Calculations on Ni on the In site (NiIn) (6-fold site) in tetragonal In3S4 (No. 141) (site fraction 1/12) with GGA-PBEsol yield an electronic DOS in a window of about ±0.4 eV centered on the Fermi energy of 0.184 states/eV per atom and a spin polarisation near the Fermi level of -2.62 %.
With PET-OMat-S (machine-learned potential), we obtain for an orthorhombic AgAl(001) slab (No. 59) (d_slab = 14.2 Å) a surface energy per unit area of 1.12 J/m2.
With HSE, we obtain for neutral H at an interstitial site (H_i) in tetragonal Al4BaGa3 (No. 123) (32-atom supercell) an electronic DOS in a window of about ±0.4 eV centered on the Fermi energy of 0.199 states/eV per atom.
Calculations on CsNa2TaSe3S (Cm) with GGA-PBEsol yield an isotropic aggregate VP of 2.400 km/s, a polycrystalline shear wave velocity of 1.208 km/s and a θD from the mean sound velocity of 128.3 K.
Calculations on a monoclinic C3Hf6N2O(100) slab (No. 12) (d_slab = 20.5 Å) with r²SCAN yield a surface energy per unit area of 2.07 J/m2.
Calculations on an orthorhombic Au2CoLa5(100) slab (No. 55) (d_slab = 13.5 Å) with rMS-RPBEl (remark: doubtful: it includes the strain energy of another functional's geometry) yield a surface energy per unit area of 0.60 J/m2.
Calculations on Zn on the In site (ZnIn) in monoclinic Hf5In2Nb (No. 12) (site fraction 1/8) with r²SCAN yield a substitutional energy of 0.42 eV.
Calculations on P on the N site (PN) in tetragonal ordered MgSn0.5Si0.5N2 (No. 121) (x_P = 5%) with GGA-PBEsol (remark: doubtful: the cell isn't fully relaxed) yield a calculated maximum gap around the Fermi energy of 0.887 eV and a calculated HOMO-LUMO energy gap ΔEHL of 0.887 eV.